{"formula": "amorphous phase of InGaZnO4 (3 K/ps quench)", "case": "O atom (bonded to 2 In, 1 Ga and 1 Zn at 1.98 to 2.20 Å), sample 1, generated by quenching, no defect introduced", "xc": "HSE06 on r2SCAN geometries", "remark": "such values missed their lab check; a learned potential made the glass", "quadrupole coupling C_Q of ¹⁷O [MHz]": 4.37}